DFT results

Task: estimate the RPBE on r²SCAN geometries result for Os in solid solution in Re (P6₃/mmc, #194) (remark: the same calculation in r2SCAN missed its lab check on differences between solutes).
Answer: equilibrium Ea for diffusion via vacancies, from the ground-state site 5.21 eV

Q: What does PBEsol on r²SCAN geometries give for dissolved Nb in Os (P63/mmc) (remark: the same calculation in r2SCAN missed its lab check on differences between solutes)?
A: The equilibrium Ea for diffusion via vacancies, from the ground-state site is 6.53 eV.

Task: estimate the PBEsol on r²SCAN geometries result for Y in solid solution in Ru (P6₃/mmc, #194) (remark: the same calculation in r2SCAN missed its lab check on differences between solutes).
Answer: equilibrium Ea for diffusion via vacancies, from the ground-state site 4.53 eV

Task: estimate the PBEsol on r²SCAN geometries result for La in solid solution in Ta (Im3̄m, #229) (remark: the same calculation in r2SCAN missed its lab check on differences between solutes).
Answer: equilibrium Ea for diffusion via vacancies, from the ground-state site 3.40 eV